First-principles data

Task: estimate the HSE06 result for NbRhSn (space group F-43m).
Answer: calculated energy band gap 1.31 eV

Task: estimate the HSE06 result for LiBC3 (space group Pmm2).
Answer: calculated energy band gap 0.00 eV

Task: estimate the HSE06 result for Bi2K2LiY (space group Pmc21).
Answer: calculated energy band gap 1.84 eV

Q: What does HSE06 give for AuPSi (space group R3m)?
A: The calculated energy band gap is 1.39 eV.

Task: estimate the HSE06 result for lead monoselenide (PbSe) (space group P63/mmc).
Answer: calculated energy band gap 0.39 eV
In the lab, PbSe (phase not stated) shows a band gap of 0.27 eV (300 K, direct, at L point).

Q: What does HSE06 give for Al2BeO6Ti (space group P21)?
A: The calculated energy band gap is 4.69 eV.

Task: estimate the DD-r2SCANH with spin-orbit coupling result for PbS4Sc2 (space group Pnma).
Answer: calculated energy band gap 2.35 eV

Q: What does HSE06 give for LaMgNaO6W (space group C2/m)?
A: The calculated energy band gap is 4.63 eV.